Computed values

α-cristobalite SiO₂(101) surface with 4.9 single silanol groups per nm², C atom (in C8H24GeO2SbSi2; bonded to 3 H and Si; one of 6 alike) of the adsorbed product of the step O-Ge(OMe)3* + Sb(SiMe3)3 → O-Ge(OMe)2(Sb(SiMe3)2)* + SiMe3(OMe) (earlier: Ge(OMe)4 binds at O-H and loses OMe as MeOH), at a coverage of 0.61/nm²
functional: r2SCAN on r2SCAN+rVV10 geometries
remark: the product may have lower forms; less sure, as electrons probably drifted into a level that the hole pulls down
C Bader charge (core-hole state, incl. hole charge): -1.44 e
screening electrons gained by the adsorbate with the core hole (Bader count, which overstates charge transfer): 0.06

fluorinated monoclinic HfO2(-111), with 18.3 F per nm², C atom (bonded to 3 H and C; C-C 1.50 Å) of intact adsorbed Si(OEt)4, coverage 0.76 per nm²
functional: r2SCAN on r2SCAN+rVV10 geometries
remark: the surface is metastable, as it has a lower form; a bond of the surface opens
Bader atomic charge q(C) in the electronic ground state: 0.07 e
C Bader charge (core-hole state, incl. hole charge): -1.10 e
screening electrons gained by the adsorbate with the core hole (Bader count, which overstates charge transfer): 0.05

Cl-terminated Si(111) (one Cl per top-layer Si atom), C atom (in CH3; bonded to 3 H, and to Si of the surface) of reacted AlMe2(OiPr) (split into C4H10AlClO (with Cl from the slab, with no bond to the surface) and CH3 (on Si)), at a coverage of 0.87/nm²
functional: r2SCAN on r2SCAN+rVV10 geometries
remark: other products may be lower
Bader atomic charge q(C) in the electronic ground state: -0.82 e
C Bader charge (core-hole state, incl. hole charge): -1.45 e
screening electrons gained by the adsorbate with the core hole (Bader count, which overstates charge transfer): 0.31

clean (110) surface of tungsten, C atom (bonded to 2 H and 2 C; one of 2 alike) of intact adsorbed trimethyl(pyrrolidino)silane, at a coverage of 0.88/nm²
functional: r2SCAN on r2SCAN+rVV10 geometries
Bader atomic charge q(C) in the electronic ground state: 0.00 e
C Bader charge (core-hole state, incl. hole charge): -1.09 e
screening electrons gained by the adsorbate with the core hole (Bader count, which overstates charge transfer): 0.43
CLS_max − CLS_min for C 1s over like atoms (initial state): 0.06 eV

hydroxylated anatase TiO₂(001) surface (4.7 terminal OH/nm²), C atom (in C4H8O; bonded to 2 H and 2 C; one of 2 alike) of reacted butanal (turned into C4H9O2 (with OH from the slab, on Ti)), at a coverage of 0.78/nm²
functional: r2SCAN on r2SCAN+rVV10 geometries
remark: the real surface's full reconstruction is left out; other products may be lower
Bader atomic charge q(C) in the electronic ground state: 0.09 e
C Bader charge (core-hole state, incl. hole charge): -1.06 e
screening electrons gained by the adsorbate with the core hole (Bader count, which overstates charge transfer): 0.14
CLS_max − CLS_min for C 1s over like atoms (initial state): 0.22 eV

clean (111) surface of nickel, C atom (in C2H5S; bonded to 3 H and C) of reacted EtSH (split into C2H5S (on Ni) and H (on Ni)), at a coverage of 1.20/nm²
functional: r2SCAN on r2SCAN+rVV10 geometries
remark: other products may be lower; the hole is probably overscreened in this small cell
C Bader charge (core-hole state, incl. hole charge): -1.13 e
screening electrons gained by the adsorbate with the core hole (Bader count, which overstates charge transfer): 0.48

clean Ge(100)-p(2×2) with buckled dimers, C atom (in CO; bonded to O, and to Ge of the surface) of reacted W(CO)6 (split into C5O5W (on Ge) and CO (on Ge)), at a coverage of 0.78/nm²
functional: r2SCAN on r2SCAN+rVV10 geometries
remark: other products may be lower
Bader atomic charge q(C) in the electronic ground state: 0.92 e

Ru(0001) with a quarter monolayer of atomic oxygen adsorbed at hcp hollows in a (2×2) arrangement, C atom (in CH3Zn; bonded to 3 H and Zn) of reacted ZnMe2 (split into CH3Zn (on Ru) and CH3 (on Ru)), at a coverage of 0.99/nm²
functional: r2SCAN on r2SCAN+rVV10 geometries
remark: other products may be lower
Bader atomic charge q(C) in the electronic ground state: -0.39 e
C Bader charge (core-hole state, incl. hole charge): -1.16 e
screening electrons gained by the adsorbate with the core hole (Bader count, which overstates charge transfer): 0.63